Simulation summary

Formula, Space group, Method, Result
PaLi2F7, C2/c, DFT-r2SCAN, shortest Li–F distance 1.97 Å; shortest Pa–F distance 2.14 Å
Cs2RuCl2F4, Fmmm, DFT-r2SCAN, shortest Ru–F distance 1.89 Å; shortest Ru–Cl distance 2.34 Å; shortest Cs–F distance 3.26 Å